According to GGA-PBE, trigonal ordered PbSe0.5Te0.5 (P3m1) (in the Hg2SeTe lattice) has a mean distance to the nearest neighbour of 2.958 Å and a mean distance from the Pb site to its 4 nearest neighbours of 3.104 Å. According to r²SCAN, orthorhombic ordered Ta0.375Nb0.625 (Pmmm) (in the Ta3Mo5 lattice) has a mean distance to the nearest neighbour of 2.762 Å and a mean distance from the Nb site to its 8 nearest neighbours of 2.774 Å. At the GGA-PBE level, monoclinic ordered Sn0.5Ge0.5S0.5Te0.5 (Cm) (under uniaxial strain of -3% in the [010] direction, other dimensions fixed) shows a mean distance to the nearest neighbour of 2.672 Å, a shortest distance from S to its first shell of neighbours of 2.578 Å and a longest distance from S to its first shell of neighbours of 2.723 Å. At the r²SCAN level, Cd8Se3Te5 (Pm) (-3.6% uniaxial strain along [010], other dimensions held) shows a mean distance to the nearest neighbour of 2.696 Å, a shortest distance from Te to its first shell of neighbours of 2.768 Å and a longest distance from Te to its first shell of neighbours of 2.818 Å. According to GGA-PBEsol, cubic Hg3La (Pm-3m) has a mean distance to the nearest neighbour of 3.305 Å, a lattice constant a of 4.674 Å and a mean distance from the La site to its 12 nearest neighbours of 3.305 Å. According to GGA-PBEsol, orthorhombic ordered TiTa0.5Nb0.5O4 (Pnc2) (in the Al2TaNbO8 lattice) has a mean distance to the nearest neighbour of 1.931 Å and a mean distance from the Ti site to its 6 nearest neighbours of 1.941 Å. At the PBE+D3(BJ) level, trigonal Al2GaIn9Se9Te3 (P31m) (ε_biax = +2% in the (0001) plane, all other strains zero) shows a mean distance to the nearest neighbour of 2.674 Å, a shortest distance from Ga to its first shell of neighbours of 2.641 Å and a longest distance from Ga to its first shell of neighbours of 2.719 Å. According to GGA-PBEsol, a freestanding sheet of chromium(III) oxide chloride (in-plane εxx = εyy = +1.6%) has a mean distance to the nearest neighbour of 2.100 Å, a height between the outermost atoms of 4.979 Å, a shortest distance from O to its first shell of neighbours of 1.994 Å and a longest distance from O to its first shell of neighbours of 2.023 Å. According to GGA-PBE, hexagonal Fe6Ge6Nb (P6/mmm) (+1.5% shear deformation between [1-100] and [0001]) has a mean distance to the nearest neighbour of 2.510 Å, a shortest distance from Nb to its first shell of neighbours of 2.729 Å and a longest distance from Nb to its first shell of neighbours of 3.247 Å. At the r²SCAN level, cubic perovskite rubidium triiodoplumbate (in the CsPbI3 lattice) shows a mean distance to the nearest neighbour of 3.437 Å and a mean distance from the Rb site to its 12 nearest neighbours of 4.489 Å. According to GGA-PBEsol, a freestanding sheet of indium sesquitelluride (in-plane εxx = εyy = -1%) has a mean distance to the nearest neighbour of 2.895 Å, a height between the outermost atoms of 7.059 Å, a shortest distance from Te to its first shell of neighbours of 2.845 Å and a longest distance from Te to its first shell of neighbours of 3.098 Å. According to GGA-PBEsol, CuCo5Se8 (F-43m) (on the lattice of CuCo5S8) has a mean distance to the nearest neighbour of 2.162 Å and a mean distance from the Se site to its 4 nearest neighbours of 2.214 Å. At the GGA-PBEsol level, β-trisilicon tetranitride (ε_biax = +2.25% in the (0001) plane, all other strains zero) shows a mean distance to the nearest neighbour of 1.760 Å, a shortest distance from Si to its first shell of neighbours of 1.759 Å and a longest distance from Si to its first shell of neighbours of 1.773 Å. According to GGA-PBEsol, a freestanding sheet of MoSeTe has a mean distance to the nearest neighbour of 2.592 Å, a height between the outermost atoms of 3.918 Å, a lattice constant a of 3.311 Å, a lattice constant b of 6.070 Å and a mean distance from the Mo site to its 8 nearest neighbours of 2.685 Å. At the GGA-PBE level, a freestanding sheet of tantalum disulphide (in the TaSe2 lattice) shows a mean distance to the nearest neighbour of 2.520 Å, a height between the outermost atoms of 3.053 Å and a mean distance from the S site to its 3 nearest neighbours of 2.520 Å. At the PBE+D3(BJ) level, trigonal ordered WS1.75Se0.25 (P3m1) (under uniaxial strain of +2.4% in the [1-100] direction, other dimensions fixed) shows a mean distance to the nearest neighbour of 2.421 Å, a shortest distance from Se to its first shell of neighbours of 2.524 Å and a longest distance from Se to its first shell of neighbours of 2.539 Å. At the PBE+D3(BJ) level, monoclinic Hf2I3P3 (Pm) (ε_biax = +1.6% in the (001) plane, all other strains zero) shows a mean distance to the nearest neighbour of 2.628 Å, a shortest distance from Hf to its first shell of neighbours of 2.519 Å and a longest distance from Hf to its first shell of neighbours of 2.572 Å. According to GGA-PBEsol, rutile chromium(IV) oxide (P42/mnm) (under uniaxial strain of +1.5% in the [001] direction, other dimensions fixed) has a mean distance to the nearest neighbour of 1.890 Å, a shortest distance from O to its first shell of neighbours of 1.890 Å and a longest distance from O to its first shell of neighbours of 1.907 Å. According to GGA-PBEsol, rhombohedral ordered Mg0.5Cd0.5S0.5Se0.5 (R3m) (under uniaxial strain of +2.25% in the [11-20] direction, other dimensions fixed) has a mean distance to the nearest neighbour of 2.508 Å, a shortest distance from S to its first shell of neighbours of 2.453 Å and a longest distance from S to its first shell of neighbours of 2.566 Å. According to GGA-PBE, wurtzite ZnS (P63mc) (+3.6% shear strain between [11-20] and [1-100]) has a mean distance to the nearest neighbour of 2.351 Å, a shortest distance from S to its first shell of neighbours of 2.351 Å and a longest distance from S to its first shell of neighbours of 2.366 Å. According to PBE+D3(BJ), trigonal SSe3WZr (P3m1) (in the MoWSSe3 lattice) has a mean distance to the nearest neighbour of 2.544 Å and a mean distance from the Zr site to its 6 nearest neighbours of 2.635 Å. At the rVV10 level, trigonal C3PbSi3Sn (P3m1) (+1.5% shear deformation between [1-100] and [0001]) shows a mean distance to the nearest neighbour of 2.081 Å, a shortest distance from C to its first shell of neighbours of 1.914 Å and a longest distance from C to its first shell of neighbours of 1.934 Å. At the GGA-PBE level, orthorhombic CGe8Si (Imm2) (+3.38% shear deformation between [100] and [010]) shows a mean distance to the nearest neighbour of 2.360 Å, a shortest distance from C to its first shell of neighbours of 2.205 Å and a longest distance from C to its first shell of neighbours of 2.205 Å. At the rev-vdW-DF2 level, W3SnS7Se (P3m1) (on the lattice of W3VS7Se) shows a mean distance to the nearest neighbour of 2.452 Å and a mean distance from the Sn site to its 6 nearest neighbours of 2.522 Å.